compound, symmetry, system, method, remark, static k value
Ba2H3Cl, No. 164, -, DFT-r2SCAN, -, 10.7
LaPdSb, F-43m, -, DFT-PBEsol, doubtful, 20.6
BaMgSe2, No. 8, -, DFT-PBEsol, -, 15.1
Al3InS6, No. 8, "biaxial ε∥ = +2%, (001) plane", DFT-r2SCAN, -, 6.6